PbCdZn2Se4 [P3m1, trigonal] by SCAN => orientationally averaged effective hole mass (harmonic average) 0.658 m₀
BaAgPSe4 [I-4, tetragonal] by r²SCAN (remark: doubtful: it relaxed to a cell whose proportions differ from the given one's by over 8%) => orientationally averaged effective hole mass (harmonic average) 1.853 m₀, median photon energy of the optical transitions 5.130 eV
post-perovskite magnesium metagermanate, +1% isotropic strain within the (001) plane by LAK (remark: doubtful) => orientationally averaged effective hole mass (harmonic average) 1.603 m₀
XeC2O4F2 [C2/m, monoclinic], at a pressure of 3 GPa by r2SCAN+D3(BJ) (remark: doubtful) => orientationally averaged effective hole mass (harmonic average) 3.214 m₀
Rb3VSeTe3 [R3m], on the lattice of Rb3NbSeTe3 by TASK => orientationally averaged effective hole mass (harmonic average) 1.017 m₀
ordered Zr0.25Ti0.75O2 [Pm, monoclinic], -2.4% uniaxial deformation along [010] by SG4 => orientationally averaged effective hole mass (harmonic average) 1.634 m₀, strain energy Es 7.110 meV atom⁻¹, uniaxial normal stress (compression negative) -7.690 GPa
Cu2MnHfS4 [Fmm2, orthorhombic] by AM05 => orientationally averaged effective hole mass (harmonic average) 1.095 m₀, highest spin magnetic moment among all atomic sites 4.067 μB
Se2S [P1, triclinic], -3.6% isotropic strain within the (001) plane by LDA => orientationally averaged effective hole mass (harmonic average) 0.957 m₀
PtS2Cl6 [P-1, triclinic], at a pressure of 1 GPa by rev-vdW-DF2 (remark: doubtful) => orientationally averaged effective hole mass (harmonic average) 1.220 m₀
La2YBiO4Te2 [Amm2, orthorhombic] by MS-PBEl => orientationally averaged effective hole mass (harmonic average) 0.508 m₀
gallium nitride [P4_2/mnm, tetragonal] by mTASK => orientationally averaged effective hole mass (harmonic average) 0.585 m₀; vs experimental value: GaN (wurtzite, P63mc): hole mass = 0.8 m_e (approximate)
Mg3CdZn3O7 [R3m, rhombohedral], -2.4% isotropic strain within the (0001) plane by r²SCAN => orientationally averaged effective hole mass (harmonic average) 0.808 m₀, strain energy Es 11.22 meV atom⁻¹, average in-plane stress (σxx + σyy)/2 (tensile > 0) -6.003 GPa